Calculated properties

We ran DFT-r2SCAN on cubic Cu1 Mn2 Ni1 Sb2 [F4̄3m] and found that its bulk modulus is 101 GPa.
We ran DFT-r2SCAN on SmCoGe [P4/nmm] and found that its shear modulus is 50 GPa and its Young's modulus is 125 GPa.